DFT results

With HSE, we obtain for the Zr(Hf) defect in ferroelectric orthorhombic hafnium oxide (q = -1, S = 1/2, approximately C1 symmetry) (remark: the electron may be partly the host's own) a sum of Hf atomic spin populations of 0.21 electrons, a sum of O atomic spin populations of 0.31 electrons and a sum of Zr atomic spin populations of 0.48 electrons.

Calculations on the Y(Hf) defect in hafnon (hafnium silicate) (q = 0, S = 1/2, approximately C1 symmetry) with HSE (remark: the defect's images may have set the spin's place) yield a sum of Hf atomic spin populations of -0.02 electrons, a sum of O atomic spin populations of 1.03 electrons, a sum of Si atomic spin populations of -0.01 electrons and a sum of Y atomic spin populations of 0.00 electrons.